Calculations on Nb36ZnGa17C18 (P-6m2) with DFT-r2SCAN yield a bulk modulus B of 186 GPa.
Calculations on triclinic MgMn8Si10O30 (P1, no. 1) with r2SCAN+U yield a bulk modulus B of 105 GPa.